Calculated properties

We ran r2SCAN on the (101) surface of γ-TiAl (P4/mmm) (6.9 Å film) and found that its work function is 4.4 eV.
When a (100)-oriented Cu3SbSe4 surface (I-42m, no. 121) (d_slab = 11.5 Å) is calculated with r2SCAN, the work function is 5.1 eV.
When the (11-20) surface of LiCdSn (P63/mmc) (9.6 Å film) is calculated with PBEsol, the work function is 4.1 eV.
We ran LDA on a (001)-oriented ZnLi surface (Fd-3m, no. 227) (d_slab = 5.9 Å) and found that its work function is 3.4 eV.
When a (110)-oriented Ru2NbTi surface (Fm-3m, no. 225) (d_slab = 6.6 Å) is calculated with PBEsol, the work function is 4.6 eV.
We ran PBEsol on a (110)-oriented ordered W0.5Mo0.5Si2 surface (Cmme, no. 67) (d_slab = 3.9 Å) and found that its work function is 5.0 eV.
When a (0001)-oriented SnFe3 surface (P63/mmc, no. 194) (d_slab = 8.5 Å) is calculated with PBE, the work function is 4.5 eV.
When a (010)-oriented TiSi2-type titanium digermanide surface (d_slab = 8.5 Å) is calculated with vdW-DF2, the work function is 4.5 eV.
When a (110)-oriented NiCoFe2 surface (P4/mmm, no. 123) (d_slab = 8.1 Å) is calculated with PBEsol (remark: doubtful: the cells may differ in a second way, such as a distortion that only some of them made, so their differences needn't come from the stated change), the work function is 4.9 eV.
We ran PBE on a (11-20)-oriented ScLaH4 surface (R-3m, no. 166) (d_slab = 5.5 Å) and found that its work function is 2.0 eV.
When a (110)-oriented ordered Sc0.5In0.5N surface (P4/mmm, no. 123) (d_slab = 9.1 Å) is calculated with PBE, the work function is 3.9 eV.
We ran PBE on a (100)-oriented Nb2SrPbO6 surface (I-42m, no. 121) (d_slab = 11.5 Å) and found that its work function is 3.1 eV.